First-principles data

* bare Si(100), with buckled dimers (p(2×2)), Si atom (in I2Si; bonded to 2 I, and to Si of the surface) of reacted SiI4 (split into I2Si (on Si) and 2 × I (on Si)), coverage 0.85 per nm²: r2SCAN+rVV10 (remark: other products may be lower) Si-I bond length (min) 2.74 Å, longest Si–I bond 2.78 Å, bond distance r(Si–Si) to the surface 2.44 Å, height relative to the topmost heavy atom of the surface before adsorption 2.0 Å